Computed values

Zr2Te in P4/nmm was studied in r²SCAN+rVV10, where its formation enthalpy equals -0.69 eV atom⁻¹.

PdZn in Pnma was studied in r²SCAN, where its formation enthalpy equals -0.49 eV atom⁻¹.

Within GGA-PBEsol, molybdenum borocarbide in Cmcm is found to have a formation enthalpy of -0.34 eV atom⁻¹.

LaFe2Si2 in I4/mmm was studied in r²SCAN, where its formation enthalpy equals -0.48 eV atom⁻¹.